Simulation summary

With HSE06, we obtain for Ca2HfMoO6 in Fm-3m a calculated band gap of 0.00 eV.